Within HSE06, as a correction to r2SCAN+rVV10, the bismuth sulfate (20-1) surface (C2/c) is found to have a HSE06 ionisation potential (IP) of 9.24 eV and a depth of the HSE06 conduction band minimum below the vacuum level of 3.24 eV.
Pt6ZnIn (P4/mmm) was studied in r2SCAN meta-GGA, where its theoretical energy band gap equals 0.00 eV.